According to PET-OMAD-S (machine-learned potential), HfPdAgAl (F-43m) (remark: without LO-TO splitting) has a highest zone-center phonon of 227 cm⁻¹.